Simulation summary

Compound & Theory & Remark & Barrier height from the adsorbed reactant to the transition state [eV] \\
\hline
the reaction cyclo[CCHCHCHCH]* → cyclo[CCCHCHCH]* + H* on Sc/Si-terminated ScSi(010) (axes c < a < b) & optB88-vdW//rev-vdW-DF2 & the same calculation in rev-vdW-DF2 missed its lab check & 1.26 \\